Calculated properties

formula  space group  functional  result
Fe3Zr5  P4/mmm  DFT-r2SCAN  first-neighbor distance r(Zr–Fe) 2.75 angstrom
NbWMo2  F-43m  DFT-r2SCAN  first-neighbor distance r(Nb–Mo) 2.76 angstrom; first-neighbor distance r(Nb–W) 2.76 angstrom; first-neighbor distance r(W–Mo) 2.76 angstrom
NbSi6Ta2  C222  DFT-r2SCAN  Si–Si nearest-neighbor distance 2.55 angstrom; first-neighbor distance r(Nb–Si) 2.60 angstrom; first-neighbor distance r(Ta–Si) 2.60 angstrom
AgCu3Ga4La2  P-4m2  DFT-r2SCAN  first-neighbor distance r(Cu–Ga) 2.44 angstrom; first-neighbor distance r(Ag–Ga) 2.57 angstrom; first-neighbor distance r(La–Ga) 3.27 angstrom